Computed values

| crystal | space group | theory | theoretical band-gap energy [eV] |
|---|---|---|---|
| Be2SnSiP4 | I-4 | hybrid DFT (HSE06) | 1.63 |
| TlCdFI2 | P21/m | hybrid DFT (HSE06) | 3.20 |